formula	system	theory	remark	result
wolfram	Ti–vacancy pair, lowest-energy state along the hop path	PBEsol	a rival form or path lies close; this method missed its lab check	lowest principal value of the elastic dipole (positive if it expands the crystal) -12.4 eV; middle principal value of the elastic dipole (positive if it expands the crystal) -12.2 eV; highest principal value of the elastic dipole (positive if it expands the crystal) -12.0 eV
a-TiO$_2$	one Ne atom	PBE0-D3(BJ) on r2SCAN+rVV10 geometries	not checked against measurements; a learned potential made the glass	solution energy at the lowest site (from the free gas, negative if bound, median over 5 cells) 0.31 eV
amorphous SiO2 with 4.1 F per nm²	etch step (*O)2SiF2 + CF4(g) → (*O)SiF3 + *OCF3 (CF4 breaking the Si-O back bond), at the Si that starts bonded to F at 1.56, F at 1.58, O at 1.60 and O at 1.61 Å, whose 1.61 Å bond breaks, 1.45 nm² cell	RPBE//r2SCAN+rVV10	r2SCAN+rVV10 missed its lab check on barriers; one patch of a glass that a learned potential made; one site of one small amorphous model; the surface is metastable, as it has a lower form	activation barrier (from the adsorbed state) 3.24 eV; transition-state energy (relative to the separated reactants) 3.51 eV; reverse barrier 3.01 eV; overall barrier (largest rise from any state to a later one) 3.51 eV
germanium monolayer on silicon (001)-(2×1), hydrogen-passivated away from the reaction site	reaction SiH2* → Si* + H2(g) (elimination from an adsorbed fragment; the group's H leaves with one of its own H atoms) bridging the two atoms of one dimer (Ge and Ge), 2.36 nm² surface cell	ωB97M-V//r2SCAN+rVV10 with a CCSD(T) cluster correction	not checked against measurements	reaction energy (to the separated products) 1.59 eV; reaction energy (to the adsorbed products, before desorption) 1.54 eV; desorption energy of the gaseous product 0.04 eV
a-InGaZnO$_4$ (cooling rate 3 K/ps)	O atom (bonded to 1 Ga and 3 Zn; 3.97 Å from the defect) at interstitial H (charge -1; as H on metal; nearest metals Zn at 1.8 Å, In at 1.9 Å, Zn at 2.5 Å, In at 3.4 Å and Zn at 3.5 Å)	LAK on r2SCAN geometries	such values missed their lab check; a learned potential made the glass; usually not the lowest form at this charge; includes a lasting rearrangement of the glass	quadrupole coupling C_Q of ¹⁷O 2.00 MHz
one added water molecule (whole or as two hydroxyls) in amorphous In-Ga oxide (In:Ga = 1:1)	at a site beside a void where it rests at charge 0 as two hydroxyls, with O bonded to In at 2.16 Å, In at 2.31 Å, In at 2.50 Å, and O bonded to Ga at 1.95 Å, In at 2.35 Å, In at 2.38 Å	HSE06	a learned potential made the glass; not checked against measurements, and a related check on crystals missed; one site in one model	energy as two hydroxyls less that as the whole molecule -0.42 eV
(0001) face of AlN with NH$_2$ on three quarters of the surface aluminum atoms and NH$_3$ on the remainder, after MoO$_2$Cl$_2$ converts one N-H* site to N-MoO$_2$Cl* with loss of HCl	reaction MoO2Cl* + H2 → MoHO2* + HCl, in-plane cell area 1.00 nm², pressure of the gas 10 Pa	transition-state theory on ωB97M-V//r2SCAN+rVV10	not checked against measurements; the adsorbed by-product has given its proton to another atom; the polar slab has an unscreened field; the precursor's own reaction is doubtful; the reference surface relaxed to a lower form	log10 of the net rate per site in s⁻¹, ignoring competing reactions (150 °C) -18.8; log10 of the net rate per site in s⁻¹, ignoring competing reactions (250 °C) -14.9; log10 of the net rate per site in s⁻¹, ignoring competing reactions (350 °C) -12.2; log10 of the net rate per site in s⁻¹, ignoring competing reactions (450 °C) -10.3
gas-phase reaction Si(CH3)3(OCH3) + SiH3OH → Si(CH3)3(OSiH3) + CH3OH	second reactant: a molecular model of a lone silanol, in its smallest model; surface modeled: silica	ωB97X-D3(BJ)	-	activation entropy at 298 K and 1 bar (from separated reactants, singlet path) -186.1 J/(mol K); zero-point contribution to the activation enthalpy (from separated reactants, singlet path) 4.4 kJ/mol
decomposition of adsorbed CH$_3$C to adsorbed CH$_3$ and adsorbed atomic carbon on the Ru(10$\bar{1}$1) surface	-	optB88-vdW//rev-vdW-DF2	not checked against measurements	reaction energy (each species adsorbed separately) 0.03 eV
sublimation 1/2 Al2(C7H8NO)2(Me)4(s) → AlC9H14NO(g) (C7H8NO has SMILES CC([O-])c1ccccn1)	hypothetical molecular crystal built by substitution into the Ga analogue's structure, P2/c, 2 f.u. per primitive cell	PBE0-D4//rev-vdW-DF2	the same calculation in rev-vdW-DF2 missed its lab check on differences between like compounds	static sublimation energy (no vibrations) 142.1 kJ/mol; sublimation enthalpy at 298 K (estimated as the static energy minus 2RT) 137.1 kJ/mol
CH3CCH adsorbed on Ru/Si-terminated CsCl-type RuSi(110)	-	detailed balance with unit sticking on optB88-vdW//rev-vdW-DF2	the same calculation in rev-vdW-DF2 missed its lab check on binding energies	log10 of the desorption rate constant in s⁻¹ (200 °C) 0.3; log10 of the desorption rate constant in s⁻¹ (300 °C) 3.3; log10 of the desorption rate constant in s⁻¹ (400 °C) 5.4
2H-tungsten(IV) selenide	S-on-Se substitution	r2SCAN+rVV10	-	Bader charge of the S atom (defect charge 0) -0.80 e
t-hafnium(IV) oxide	Fe interstitial, using elemental reference phases for the atomic chemical potentials	HSE06	a lower state may be missing; a hybrid suits this metal reservoir poorly; not checked against measurements	formation energy with Fermi level in mid gap 2.21 eV; most stable charge with Fermi level in mid gap 2 e; formation energy with Fermi level at valence band top (charge +3) -6.69 eV; formation energy with Fermi level at valence band top (charge +2) -4.11 eV; formation energy with Fermi level at valence band top (charge +1) -0.59 eV; formation energy with Fermi level at valence band top (charge 0) 4.88 eV
polar Pca2₁ Hf$_{0.5}$Zr$_{0.5}$O$_2$ containing Sr on 3.12% of cation sites together with compensating O-site vacancies on 1.56% of O sites	(111) thin film under -1% biaxial strain, one quasirandom Zr$_{16}$Hf$_{15}$SrO$_{63}$ supercell	r2SCAN	not checked against measurements	mean static permittivity (at fixed strain) 23.2; static permittivity normal to the film (at fixed strain) 24.3; mean optical permittivity 4.82; static permittivity along the long axis a (at fixed strain) 20.2; static permittivity along b (at fixed strain) 24.4; static permittivity along the polar axis c (at fixed strain) 25.0
Mo(C$_6$H$_6$)$_2$ at bare θ-TaN(0001) with Ta termination	molecular adsorbate, areal density 1.12 nm⁻²	r2SCAN+rVV10	this method missed its lab check; partly dissociated, with a bond stretched by over 18%; the surface is metastable, as it has a lower form	adsorption energy (negative if bound) -4.95 eV
anatase TiO2 with 4 In for Ti and 4 Sb for Ti in 8 formula units	lowest arrangement found, stress-free, space group I-4m2	PBEsol	not checked against measurements	lowest zone-center optical phonon (24-atom cell, no LO-TO splitting) 46 cm-1; highest zone-center optical phonon (24-atom cell, no LO-TO splitting) 758 cm-1
gaseous AlCl3(AsH3)	name: (arsine)trichloroaluminium	ωB97X-D3(BJ)	-	Al-Cl distance (center to ligand) 2.102 Å; Al-As distance 2.535 Å; As-Al-Cl angle 100 degrees; Cl-Al-Cl angle 117 degrees
CH3N(CH)CH adsorbed on Al/Rh-terminated RhAl(110)	-	rev-vdW-DF2	-	shortest bond from adsorbate C to surface Al 2.06 Å; shortest bond from adsorbate C to surface Rh 1.99 Å; longest C-H bond length within the adsorbate 1.10 Å; longest C-N bond length within the adsorbate 1.47 Å
gaseous In(NHMe)3⁺	doublet, cation of: tris(methylamido)indium	ωB97X-D3(BJ)	-	shortest In-N distance (center to ligand) 1.950 Å; longest In-N distance (center to ligand) 2.260 Å; smallest N-In-N angle 98 degrees; largest N-In-N angle 156 degrees
free-standing (001) slab of polar orthorhombic (Pca21) Hf$_{0.5}$Zr$_{0.5}$O$_2$ with 6 cation layers	polar axis c, Hf and Zr in alternate planes, in-plane lattice relaxed, with areas as cut, with 1 × (OH⁻ added on the positive face and H⁺ added on the negative face) per 26 Å² cell	HSE06 on r2SCAN+rVV10 geometries	this method missed its lab check; sensitive to the arrangement of H; the k-mesh can miss a band edge	ionisation energy (from the bulk band edge, polarization's positive face) 7.54 eV; ionisation energy (from the bulk band edge, polarization's negative face) 7.29 eV
single Ru atom on freestanding pristine monolayer GaS	-	r2SCAN+rVV10	this method missed its lab check	binding energy (at its deepest site, against the free atom, positive if bound) 4.90 eV; energy relative to bulk Ru (at its deepest site) 1.77 eV
single Zn atom on Se-deficient freestanding monolayer 1H-WSe$_2$, one Se atom removed from the top surface	-	HSE06+rVV10 on r2SCAN+rVV10 geometries	not checked against measurements; a trap on the path costs more to leave	barrier to pass through the sheet from where it lands (from above) 3.61 eV; barrier to pass through the sheet from where it lands (from below) 3.49 eV
I-atom loss on electron ionization of gaseous CClBrI$_2$ (products: CClBrI⁺ + I + 2 e⁻)	-	CCSD(T)//ωB97X-D3(BJ)	-	thermochemical threshold energy at 0 K 9.36 eV
the gas-phase reaction GeMe3(OEt) → GeMe2(OEt) + Me	-	a collision-limit estimate on CCSD(T)//PBE0-D3(BJ)	not checked against measurements	log10 of an upper bound on the high-pressure rate constant in s⁻¹ (200 °C) -18.5; log10 of an upper bound on the high-pressure rate constant in s⁻¹ (300 °C) -12.0; log10 of an upper bound on the high-pressure rate constant in s⁻¹ (400 °C) -7.4